Calculated properties

compound, space group, case, method, result
TiZrHfN3, Imm2, +0.8% uniaxial strain along [100], PET-OMAD-S (machine-learned potential), elastic strain energy 0.667 meV/atom; axial stress under uniaxial loading (tensile positive) 2.436 GPa
Sc4Te2Se, R-3m, "-3% biaxial strain in the (0001) plane, other dimensions held", PET-OMAD-S (machine-learned potential), elastic strain energy 21.13 meV/atom; average in-plane stress (σ_xx + σ_yy)/2 (tensile > 0) -5.105 GPa
ZnCdSSe, P3m1, -1% biaxial strain in the (0001) plane, PBEsol+U, elastic strain energy 1.564 meV/atom; average in-plane stress (σ_xx + σ_yy)/2 (tensile > 0) -1.027 GPa
GaS, -, "2D sheet, +6% uniaxial strain in its plane, at right angles to a shortest lattice vector", PET-OMAD-S (machine-learned potential), elastic strain energy 22.09 meV/atom; uniaxial stress (tension positive) 4.114 N/m